Formula & Space group & Functional & Calculated band gap [eV] \\
\hline
cubic ordered Mg$_{0.75}$Cd$_{0.25}$Se & Pm$\bar{3}$m, no. 221 & G0W0 with spin-orbit coupling & 1.00 \\